Calculated properties

Task: estimate the HSE06 on r²SCAN geometries result for an O atom (neighbours Zn at 1.93 Å (which has 5 O), In at 2.09 Å (5 O), In at 2.12 Å (4 O), Zn at 2.36 Å (4 O); 4.39 Å from the defect) at an O vacancy holding one H (charge 0; as H on metal; the missing O was bonded to 3 In; nearest metals In at 2.0 Å, In at 2.2 Å, In at 2.3 Å, Zn at 3.1 Å and In at 3.1 Å) in amorphous form of InGaZnO4 (remark: not checked against measurements; a learned potential made the glass; the structure isn't a minimum in HSE06; it may ionize in a larger cell; this form is never the stable one in HSE06).
Answer: isotropic ¹⁷O hyperfine coupling -59.0 MHz, principal ¹⁷O hyperfine value (smallest in size) -48.5 MHz, principal ¹⁷O hyperfine value (middle in size) -48.7 MHz and principal ¹⁷O hyperfine value (largest in size) -79.7 MHz

Q: What does HSE06//r²SCAN+rVV10 give for the reaction O(g) → O(surface) on clean Si0.5Ge0.5(100)-p(2×2) with asymmetric dimers after uptake of 19.6 O/nm² (cell area 1.23 nm²) (remark: r2SCAN+rVV10 missed its lab check on metals; a rebuilt layer, which a real surface needn't reach; one random arrangement of the alloy)?
A: The mean reaction energy (from zero up to this coverage) is -6.61 eV.

Task: estimate the optB88-vdW on rev-vdW-DF2 geometries result for an ordered monolayer of the amine C4H11N (R-NH2 → RNH2*, R = butyl) on pristine RuAl(110) (3.99 molecules per square nanometre, with 1 in the computational cell) (remark: not checked against measurements; r2SCAN+rVV10's magnetism here may be an artefact; noisy by about 0.05 eV).
Answer: work function of the uncoated surface 4.92 eV

Task: estimate the BEEF-vdW on rescaled rev-vdW-DF2 geometries result for a single hydrogen atom substituted into the copper lattice 3.6 Å beneath the (100) face (side-of-vacancy site for H, vacancy formation energy included) (remark: the same calculation in rev-vdW-DF2 missed its lab check on pure metals).
Answer: substitution energy (H taken from gaseous ½ H2, Cu returned to solid Cu) 1.40 eV and segregation energy (from the like site 5.4 Å deep, negative if this site is favored) 0.03 eV